Calculated properties

Within DD-PBE0 on HSE06 geometries, Nb_i in silicon (Si) (charge 0, spin 1/2, about C3v symmetry, nucleus: Si with 4 Si at 2.36 Å, 5.93 Å from the atom with the most spin, mean of 3 alike) (remark: sensitive to the k-mesh; the isotropic part lacks core polarization) is found to have an isotropic hyperfine interaction with the ²⁹Si nucleus of -11.2 MHz and an anisotropic HF interaction constant b for ²⁹Si (defined by A∥ = a + 2b) of -0.82 MHz.

Within ωB97M-V/SMD//B3LYP-D4, the second transition state in the aqueous cleavage of the Si-O bond of SiH2(SiH3)-OH (a cluster model of silicon) by HF2⁻ (3 further explicit waters, etchant at 1 mol/L, associative path; at this point: Si-O breaks and 2 H transfers) is found to have a Wiberg bond index of the Si–O bond to the leaving group of 0.39, an IAO partial charge of the central Si of 0.92 e and an IAO charge q(O) of the leaving atom of -0.80 e.